DFT results

C$_{2}$N$_{3}$Ta$_{5}$ (space group Cm), neutral tantalum vacancy (V$_\text{Ta}$) (site 1 of 5), calculated in a cell of 30 atoms by r2SCAN+SOC => density of states N(E) averaged over approximately E$_{F}$ ± 0.4 eV 0.404 states/eV per atom
SiZr$_{2}$ (space group I4/mcm) by r2SCAN-L => density of states N(E) averaged over approximately E$_{F}$ ± 0.4 eV 0.585 states/eV per atom
BaGeNi (space group Cmce) by r2SCAN+rVV10 => density of states N(E) averaged over approximately E$_{F}$ ± 0.4 eV 0.691 states/eV per atom
B11 AuTi by BEEF-vdW => density of states N(E) averaged over approximately E$_{F}$ ± 0.4 eV 0.619 states/eV per atom
CaIrNi (space group C2/m) by hybrid DFT (HSE06) => density of states N(E) averaged over approximately E$_{F}$ ± 0.4 eV 0.467 states/eV per atom
hcp Ru (space group P63/mmc) by DFT-LDA => density of states N(E) averaged over approximately E$_{F}$ ± 0.4 eV 0.820 states/eV per atom
N$_{3}$OY$_{8}$ (space group C222) by DFT (PBEsol) => density of states N(E) averaged over approximately E$_{F}$ ± 0.4 eV 0.822 states/eV per atom, ΔE$_{mix}$ vs. I41/amd Y$_{2}$O and I41/amd Y$_{2}$N -11.42 meV per atom
VIr4Ga3 (space group C2/m) by DFT (r2SCAN) => density of states N(E) averaged over approximately E$_{F}$ ± 0.4 eV 0.387 states/eV per atom, spin polarization near the Fermi level 33.27 %, largest single-site spin moment (m$_{max}$) 0.273 μB
D03 AlV$_{3}$, neutral vanadium vacancy (Vac$_\text{V}$) (next to 8 V), calculated in a cell of 32 atoms by SCAN+rVV10 (remark: doubtful: the average over energy may be far from the value at the Fermi level itself, and can even change the other way) => density of states N(E) averaged over approximately E$_{F}$ ± 0.4 eV 0.960 states/eV per atom
Ti2ZrRh3 (space group P4/mmm) by DFT (r2SCAN) => density of states N(E) averaged over approximately E$_{F}$ ± 0.4 eV 0.851 states/eV per atom
CrSe$_{4}$SnZn (space group Imma) by r2SCAN+rVV10 => density of states N(E) averaged over approximately E$_{F}$ ± 0.4 eV 0.332 states/eV per atom, spin polarization near the Fermi level 29.74 %, largest single-site spin moment (m$_{max}$) 3.184 μB
ZrFeNiSi2 (space group I-4m2), neutral Fe vacancy, 25-atom cell by DFT (PBEsol) => density of states N(E) averaged over approximately E$_{F}$ ± 0.4 eV 0.601 states/eV per atom
TiCr2S6 (space group C2/m) by OFR2 => density of states N(E) averaged over approximately E$_{F}$ ± 0.4 eV 0.501 states/eV per atom, spin polarization near the Fermi level 62.03 %, largest single-site spin moment (m$_{max}$) 2.515 μB
BiSbSc$_{2}$ (space group P6$_{3}$/mmc), titanium-for-scandium substitution (Ti$_\text{Sc}$), sublattice concentration 1/16 by DFT (r2SCAN) => density of states N(E) averaged over approximately E$_{F}$ ± 0.4 eV 0.334 states/eV per atom
Hf$_{2}$Se$_{4}$SnTe$_{2}$ (space group P3m1), indium-for-hafnium substitution (In$_\text{Hf}$) (next to 3 Se and 3 Te), sublattice concentration 1/8 by r2SCAN-L => density of states N(E) averaged over approximately E$_{F}$ ± 0.4 eV 0.196 states/eV per atom
C$_{2}$HfN$_{3}$Zr$_{4}$ (space group I4mm), titanium-for-zirconium substitution (Ti$_\text{Zr}$) (site 3 of 4), sublattice concentration 1/20 by HISS => density of states N(E) averaged over approximately E$_{F}$ ± 0.4 eV 0.203 states/eV per atom